Calculated properties

- L10 MnAl, Al-site Cd (CdAl), 1/16 substitution: r2SCAN (remark: doubtful) substitutional energy 1.47 eV